DFT results

According to r2SCAN+rVV10, rhombohedral ordered GeS$_{0.375}$Se$_{0.125}$Te$_{0.5}$ (space group R-3m, #166) has a calculated direct gap E$_g$,dir of 0.229 eV. According to r2SCAN0, KLi2P (space group R-3m) has a calculated direct gap E$_g$,dir of 2.207 eV.